Computed values

| crystal | space group | case | method | remark | result |
|---|---|---|---|---|---|
| methylated amorphous SiO2 (a model of SiOCH), with 2.8 Si-CH3 and 1.4 OH per nm² | - | reaction O-H* + Ru(tmm)(CO)3 → O-Ru(CO)3(tmm·H)* (Ru(tmm)(CO)3 = tricarbonyl(trimethylenemethane)ruthenium) at a full inhibitor layer of butyltrihydroxysilane (bound by Si(nBu)(OH)3 → SiC4H11O3* + H*; 2.8 per nm²), 1.45 nm² cell, gas at 10 Pa | transition-state theory on r²SCAN+rVV10 | not checked against measurements; from a constrained structure, not a true saddle; one patch of a glass that a learned potential made; the product can fall back, so it assumes a further step that takes 1 s; the slab may have a lower form; the true top may be higher; with estimated vibrations | lg(r$_{net}$ / s⁻¹) per site, competing pathways excluded, T = 150 °C -23.5; lg(r$_{net}$ / s⁻¹) per site, competing pathways excluded, T = 250 °C -21.7; lg(r$_{net}$ / s⁻¹) per site, competing pathways excluded, T = 350 °C -20.4 |
| platinum | Fm-3m, No. 225 | Zn_Pt at the ISF on the (111) plane | RPBE on r²SCAN geometries | not checked against measurements | E$_{seg}$ at the site nearest the fault plane, negative for binding -0.003 eV; E$_{seg}$ at the most stable site near the fault, negative for binding -0.038 eV |
| t-phase ZrO$_2$ (P42/nmc) with 3.12% Ba (cation-site basis) and 1.56% compensating O vacancies (O-site basis) | - | coherent with the (001) plane of the polar phase at -1% biaxial strain, in its own most stable orientation, one SQS supercell (Zr$_{31}$BaO$_{63}$) | HSE06 on r²SCAN+rVV10 geometries | the same calculation in r2SCAN+rVV10 missed its lab check | ΔE relative to the polar Pca2_1 film 31.7 meV per formula unit |
| TiSi2 | Fddd | free-standing 1.7 nm thick (001) film, with a the shortest axis and c the longest, 8 atomic layers, with 5.1 N atoms/nm² adsorbed in an ordered layer on the top face, 300 K, current along [1-10] | r²SCAN | not checked against measurements; magnetic here, unlike the bulk, perhaps spuriously; functionals differ widely on its moments | conductance per unit width in the ballistic limit 9.34 G₀/nm; Sharvin conductance per unit area 0.424 ×10¹⁵ S/m²; ballistic conductance per unit area relative to bulk 0.682; conductivity normalised by its bulk value at the same constant τ 0.464; ratio of majority-spin to total ballistic conductance 49 %; ballistic conductance normalized to the clean-film value in the same crystallographic direction 0.912 |
| bare W(110) | - | reaction Ru(EtCp)2 → C14H17Ru* + H* (by C-H scission; Ru(EtCp)2 = bis(ethylcyclopentadienyl)ruthenium) at a full inhibitor layer of butanethiol (bound by BuSH → C4H9* + S* + ½ H2; 2.7 per nm²), less one molecule per cell,, 1.48 nm² cell, gas at 10 Pa | transition-state theory on r²SCAN+rVV10 | not checked against measurements; a spectator ligand has slipped on or left its metal; assumes that the H is carried off; no path to this product was searched; with estimated vibrations | lg(r$_{net}$ / s⁻¹) per site, competing pathways excluded, T = 150 °C 1.0; lg(r$_{net}$ / s⁻¹) per site, competing pathways excluded, T = 250 °C 3.3; lg(r$_{net}$ / s⁻¹) per site, competing pathways excluded, T = 350 °C 4.0 |
| wz-Al$_{0.67}$Sc$_{0.33}$N:Zn,Ti with 4.17% Zn and 4.17% Ti as percentages of all cation sites | - | stress-free, single Al$_{28}$Sc$_{16}$Ti$_2$Zn$_2$N$_{48}$ special quasirandom structure, lowest-barrier path found without constraints for polarization reversal in 48 formula units | r²SCAN+rVV10 | not checked against measurements; its saddle is one of uniform reversal | ferroelectric switching energy barrier 51.0 meV per formula unit |
| aluminum nitride | P6$_3$mc, No. 186 | ordered alloy formed by replacing 1 out of every 8 Al atoms with Be, wurtzite phase, neutral Al$_7$BeN$_8$ cell with P3m1 symmetry, sheared on the (10-10) plane in the [-12-10] direction, all other stresses relaxed to zero | r²SCAN | - | shear-induced dilatation at 21% shear strain -1.6 %; shear-induced dilatation at 23.2% shear strain -2.0 %; shear-induced dilatation at 24.5% shear strain -2.3 %; shear-induced dilatation at 26.2% shear strain -2.8 %; shear-induced dilatation at 28% shear strain -3.6 % |
| beta-silicon nitride | - | (B$_\text{Si}$–V$_\text{N}$) defect complex, charge -1, spin 1/2, on the N site with 3 Si at a mean 1.73 Å, about Cs symmetry, nucleus: N with 3 Si at 1.73 to 1.74 Å, 4.49 Å from the atom with the most spin, mean of 2 alike | HSE06 | this charge is never the stable one | ¹⁴N Fermi contact hyperfine constant 3.01 MHz; ¹⁴N anisotropic hyperfine constant b (A∥ = a + 2b) 0.19 MHz; ¹⁴N nuclear quadrupole coupling constant -2.35 MHz; η$_{EFG}$ 0.08; Voronoi spin population of the atom 0.005 electrons; s contribution to the site's PAW-sphere spin magnetisation 0.001 electrons |
| non-resonant production of the Cl⁺/F⁻ ion pair by electron impact on gaseous ClF | - | - | ωB97M-V//ωB97X-D3(BJ) | not checked against measurements | minimum energy thermochemically required for the reaction at 0 K 12.30 eV |
| Cl⁻ production by DEA to gas-phase SiCl$_3$(OSiH$_3$) with SiCl$_2$(OSiH$_3$) as the neutral fragment | - | - | B2GP-PLYP-D3(BJ)//ωB97X-D3(BJ) | not checked against measurements | minimum energy thermochemically required for the reaction at 0 K 1.23 eV |
| near-interface N dangling bond with mixed back bonds (two Si, one Al) for Si$_3$N$_4$ on polar-oriented Al$_{0.25}$Ga$_{0.75}$N | - | 1.2 Å into the amorphous Si3N4 from interface 1, the metal face, (0001), of Al0.25Ga0.75N against Si3N4, total charge +1, reaction: N-H + H on an anion → bare N + H2 | r²SCAN | one path at one site in one model; an end point may not be fully relaxed; the end is hardly a minimum; a lower spin state wasn't relaxed; not checked against measurements | reaction energy 4.17 eV |
| iridium | Fm-3m, No. 225 | freestanding (111) thin film (t = 0.44 nm), 2-layer slab | r²SCAN | - | relaxed interlayer spacing d_1,2 (layers numbered from the top) 2.133 Å |
| thermal ALD of Ru on Ru(0001) from RuCl4, then Al(CH3)3 | - | doses: 10 Pa for 2 s then 100 Pa for 10 s, with 5 s purges | a mean-field microkinetic model on optB88-vdW//rev-vdW-DF2 (worse than guessing on published processes) | this model missed its lab check; no growth of Ru, with solid C favoured; that may be false, as this functional puts deposition too far uphill | net Ru deposition per ALD cycle at 200 °C 0.00 atoms/nm²; net Ru deposition per ALD cycle at 300 °C 0.00 atoms/nm²; net Ru deposition per ALD cycle at 400 °C 0.00 atoms/nm² |
| 4H-silicon carbide | - | Ti$_\text{i}$, 4H polytype, charge +2, spin 1, about C3v symmetry, nucleus: C with 4 Si at 1.87 to 2.05 Å and 1 Ti at 2.09 Å, 2.09 Å from the atom with the most spin, mean of 3 alike | r²SCAN on HSE06 geometries | - | Voronoi spin population of the atom 0.096 electrons |
| gaseous Sn(SH)⁻ | - | triplet, anion of: (sulfanyl)tin | B2GP-PLYP-D3(BJ)//ωB97X-D3(BJ) | the singlet is spin-contaminated, so the true gap is probably about twice this | singlet–triplet electronic energy gap (E$_S$ − E$_T$) 0.20 eV |
| orthorhombic Hf0.5Zr0.5O2 between TiN(111) electrodes | - | Zr atom (bonded to 5 O at 2.03 to 2.39 Å and 1 Ti at 3.63 Å; 2.7 Å into the orthorhombic Hf0.5Zr0.5O2 from the electrode's outer plane that the polarization points towards) in a stack | LAK ΔSCF on r²SCAN geometries | atoms' shifts narrowly missed their lab check; one small model of the interface; the stack's own moments are left out; a final state screened by an electron from the metal, up to 1 eV under the poorly screened one; the oxide's binding energies are probably too high | Zr 3d chemical shift with respect to ZrF$_4$ vapour (solid's binding energy from the Fermi level, vapour's from the vacuum level) -10.40 eV |
| gallium nitride | - | Cd$_\text{Ga}$, q = -1, defect density 1×10²⁰ cm⁻³, without phonon-carrier scattering, orientational average | PBEsol (partly with r²SCAN force constants) + T-matrix and Boltzmann transport | the same calculation in r2SCAN missed its lab check on dopants that give free carriers; the defect's scattering is probably a little low | relative reduction in κ$_{ph}$ (300 K) 48 %; defect-induced thermal resistivity at room temperature 4.0 m K/kW |
| monoclinic HfO$_2$(-111) hydroxylated to 2.3 bridged and 2.3 terminal OH groups/nm² | - | surface O atom (bonded to 2 Hf, and to Hf of the adsorbate; 0.7 Å below the adsorbate-free surface's top heavy atom) beside the adsorbed product of the step O-H* + O-Hf(NMe2)3* → (O)2Hf(NMe2)2* + HNMe2 (earlier: Hf(NMe2)4 binds at O-H and loses NMe2 as HNMe2), 0.76 nm⁻² coverage | r²SCAN+rVV10 | the product may have lower forms | shortest O–Hf bond length 2.03 Å; longest O–Hf bond 2.15 Å; O–Hf bond length to the adsorbate 2.05 Å |
| wurtzite Al0.83Sc0.17N with Gd on 2.08% of the cation sites | - | stress-free, one quasi-random Al39Sc8GdN48 cell | GGA-PBEsol | the same calculation in r2SCAN+rVV10 missed its lab check | electromechanical coupling coefficient k_t² 13.3 % |
| gaseous CH3NC(CH3)NCO | - | - | PBE0-D3(BJ) | - | molecular dipole 0.52 D; ε$_{HOMO}$ -7.72 eV; calculated HOMO-LUMO gap 7.17 eV; zero-point vibrational energy (ZPVE) 264.4 kJ mol⁻¹; S°(298 K) 359 J/(mol K) |
| indium nitride | - | O$_\text{N}$, +1 charge state, 1 × 10²⁰ defects per cm³, excluding phonon scattering by free carriers | r²SCAN + T-matrix and Boltzmann transport | this method missed its lab check on dopants that give free carriers; the defect's scattering is probably a little low | mean phonon-defect scattering rate τ⁻¹ at 0.5 THz from the force-constant perturbation V$_K$ alone 0.0013 ns⁻¹; mean phonon-defect scattering rate τ⁻¹ at 1 THz from the force-constant perturbation V$_K$ alone 0.030 ns⁻¹; mean phonon-defect scattering rate τ⁻¹ at 1.5 THz from the force-constant perturbation V$_K$ alone 0.20 ns⁻¹; mean phonon-defect scattering rate τ⁻¹ at 2 THz from the force-constant perturbation V$_K$ alone 0.90 ns⁻¹; mean phonon-defect scattering rate τ⁻¹ at 3 THz from the force-constant perturbation V$_K$ alone 8.7 ns⁻¹; mean phonon-defect scattering rate τ⁻¹ at 4 THz from the force-constant perturbation V$_K$ alone 6.7 ns⁻¹ |
| Pb$_5$Sc$_6$ | Ibam, No. 72 | r²SCAN meta-GGA geometry, axes labelled b, a, c from longest to shortest | r²SCAN + Boltzmann transport with a constant mean free path | this method missed its lab check; a component's sign depends on the scattering that is assumed | ordinary Hall coefficient R$_0$ at 295 K in a weak field parallel to a (negative for electron-like carriers) 10.8 ×10⁻¹⁰ m³/C; ordinary Hall coefficient for B ∥ b and ω$_{cτ}$ ≪ 1 at 295 K (R$_H$ < 0 for electrons) 12.1 ×10⁻¹⁰ m³/C; initial slope dρ_H/dB of the ordinary Hall resistivity at 295 K for B ∥ c (negative if electron-like) 1.08 ×10⁻¹⁰ m³/C; ordinary Hall coefficient R$_0$ in the weak-field limit at 295 K, averaged over directions (negative for electron-like carriers) 8.00 ×10⁻¹⁰ m³/C |
| antifluorite dirhodium phosphide | - | structure optimized with r2SCAN | r²SCAN with spin–orbit coupling | - | mean Fermi velocity v$_F$ 9.11 ×10⁵ m/s |
| an adlayer of NH on Al-terminated Al3Ti(110) | - | 1.4 nm² cell | rev-vdW-DF2 | not checked against measurements; the surface itself rearranges; at best metastable in rev-vdW-DF2; may be far too high, as forms that rebuild the surface were set aside | E$_f$ per adsorbate at 15.0 nm⁻² (average, referenced to NH$_3$(g) and H$_2$(g)) -0.73 eV |
| zinc telluride | - | Ta$_\text{i}$ | HSE06 | a lower state may be missing; this method missed its lab check | highest thermodynamically stable charge state 2 e; lowest stable charge state q 0.00 e |
| Mo((CH3)3CNH2)((CH3)3CN)(NH) adsorbed on Mo/N-terminated β-Mo2N(001) | - | - | rev-vdW-DF2 | - | net Bader charge of the adsorbate -0.49 e; ΔΦ$_{ads}$ at an area of 1.62 nm² per adsorbate -1.08 eV; top harmonic vibrational frequency of the adsorbed species 3355 cm-1 |
| amorphous InGaZnO4 (cooled at 3 K/ps) | - | O atom (bonded to 1 In and 2 Ga; 3.89 Å from the defect) at an O vacancy (charge 0; the missing O was bonded to 1 In, 1 Ga and 1 Zn; nearest metals In at 1.7 Å, Zn at 2.0 Å, Ga at 2.1 Å, Zn at 2.8 Å and Ga at 3.1 Å) | HSE06 on r²SCAN geometries | such values missed their lab check; a learned potential made the glass; it may ionize in a larger cell | ¹⁷O quadrupolar coupling constant C_Q 3.84 MHz |
| a free-standing (100) film of 6 cation layers cut from monoclinic (P21/c) ZrO2 | - | with 4 H2O taken up on each face per 28 Å² cell | HSE06 on r²SCAN+rVV10 geometries | this method missed its lab check; some molecules are loosely bound and turn easily; sensitive to the arrangement of H; the k-mesh can miss a band edge | IP (bulk VBM, higher-vacuum-level side) 8.58 eV; E$_{vac}$ − E$_{VBM}$(bulk) on the side with the lower vacuum level 8.49 eV |
| pair of neutral Ga and Ba atoms in vacuum | - | most stable electronic state found, E = 0 for the dissociated atoms | scalar-relativistic CCSD(T) | not checked against measurements | E$_{int}$ at R = 2.6 Å 0.082 eV |
| electron-attachment-induced fragmentation of vapor-phase PbOCl into PbO⁻ and neutral Cl | - | - | CCSD(T)//ωB97X-D3(BJ) | not checked against measurements | minimum energy thermochemically required for the reaction at 0 K 0.90 eV |
| bare CoSi2(111), ending in a Si-Co-Si trilayer | - | surface Si atom (bonded to 3 Co and Si, and to F of the adsorbate; level with the adsorbate-free surface's top heavy atom) beside reacted MoF6 (split into F4Mo (on Co and Si) and 2 × F (on Si)), coverage 0.91 per nm² | RPBE ΔSCF on r²SCAN+rVV10 geometries | its lab check passed, but had no case like this; other products may be lower | silicon 2p3/2 electron binding energy below the Fermi level after calibration against a single experimental peak 100.01 eV; Si 2p3/2 binding energy shift relative to the substrate peak 0.52 eV |
| one Cr atom on free-standing single-layer h-BN with one missing B atom, under 2% biaxial tensile strain | - | - | r²SCAN+rVV10 | not checked against measurements | E$_b$ for penetration through the sheet, from the landing site 1.27 eV |